Calculated properties

Formula & System & Theory & Remark & Result \\
\hline
low-cristobalite SiO$_2$ (101) facet terminated by single silanols at 4.9/nm² & surface O atom (bonded to Si, and to W of the adsorbate; 0.1 Å above the adsorbate-free surface's top heavy atom) beside the adsorbed product of the step O-WF5* + BEt3 → O-WEtF4* + BEt2F (earlier: WF6 binds at O-H and loses F as HF), adsorbed at an areal density of 0.61/nm² & r2SCAN ΔSCF on r2SCAN+rVV10 geometries & its lab check passed, but had no case like this; the product may have lower forms & core-level O 1s binding energy (from the vacuum level of the adsorbate-free surface, calibrated to one measured line) 538.41 eV; core-level O 1s binding-energy shift (relative to the substrate's own line) 0.43 eV; initial-state part of the O 1s shift (relative to the substrate's own line) 1.24 eV; final-state (screening) part of the O 1s shift (relative to the substrate's own line) -0.81 eV \\
clean (0001) face of Al$_2$O$_3$ in the alpha phase & surface O atom (bonded to 3 Al; 0.1 Å below the surface's top heavy atom; one of 21 alike) & r2SCAN ΔSCF on r2SCAN+rVV10 geometries & - & core-level O 1s binding energy (from the vacuum level, calibrated to one measured line) 535.48 eV; core-level O 1s binding-energy shift (relative to the substrate's own line) 0.14 eV; initial-state part of the O 1s shift (relative to the substrate's own line) -0.33 eV; final-state (screening) part of the O 1s shift (relative to the substrate's own line) 0.47 eV \\
hydroxylated m-HfO$_2$(-111) with terminal and bridging OH coverages of 2.3 and 2.3 nm⁻² & surface O atom (bonded to Hf, and to Hf of the adsorbate; accepting an H bond from O; level with the adsorbate-free surface's top heavy atom) beside the adsorbed product of the step O-Hf(C5H5)(NMe2)2* + O3 → O-Hf(NMe2)2(C5H5O3)* (earlier: HfCp(NMe2)3 binds at O-H and loses NMe2 as HNMe2), adsorbed at an areal density of 0.76/nm² & PBEsol ΔSCF on r2SCAN+rVV10 geometries & its lab check passed, but had no case like this; the product may have lower forms & core-level O 1s binding energy (from the vacuum level of the adsorbate-free surface, calibrated to one measured line) 535.16 eV; core-level O 1s binding-energy shift (relative to the substrate's own line) -0.19 eV \\